{"compound": "Cs2HgCl4", "space_group": "I4/mmm", "method": "evGW0 from PBE", "least direct gap by evGW0 [eV]": 4.77}
{"compound": "rock salt AgCl", "space_group": "Fm3̄m", "method": "evGW0 from PBE", "least direct gap by evGW0 [eV]": 4.78, "measured": "smallest direct gap = 5.15 eV (single crystal, direct transition at zone centre)"}
{"compound": "K₂PdBr₂F₂", "space_group": "Cmmm", "method": "evGW0 from PBE", "least direct gap by evGW0 [eV]": 3.72}
{"compound": "IrSeBr", "space_group": "Pnma", "method": "evGW0 from PBE", "least direct gap by evGW0 [eV]": 0.89}
{"compound": "LiAlC", "space_group": "Pnma", "method": "evGW0 from r2SCAN", "least direct gap by evGW0 [eV]": 2.04}
{"compound": "Ca₂SnO₄", "space_group": "Pbam", "method": "evGW0 from PBE", "least direct gap by evGW0 [eV]": 5.18, "measured": "band gap = 5.05 eV"}
{"compound": "Na₃As", "space_group": "P6₃cm", "method": "evGW0 from r2SCAN", "least direct gap by evGW0 [eV]": 1.22}
{"compound": "BPO₄", "space_group": "C222₁", "method": "evGW0 from r2SCAN", "least direct gap by evGW0 [eV]": 11.11}
{"compound": "Rb₂LiAlF₆", "space_group": "R3̄m", "method": "evGW0 from PBE", "least direct gap by evGW0 [eV]": 12.75}
{"compound": "rhombohedral CsGeCl₃", "method": "evGW0 from r2SCAN", "least direct gap by evGW0 [eV]": 3.55}
{"compound": "chalcopyrite BeSiAs₂", "method": "evGW0 from r2SCAN", "least direct gap by evGW0 [eV]": 2.01}